DFT results

Within r²SCAN+rVV10, triclinic C₁₅H₂₆Br₂N₂Zn in P1, No. 1 is found to have a minimum hydrogen–carbon bond distance d_min of 1.09 Å, a minimum nitrogen–carbon bond distance d_min of 1.49 Å, a minimum nitrogen–zinc bond distance d_min of 2.06 Å and a minimum zinc–bromine bond distance d_min of 2.36 Å.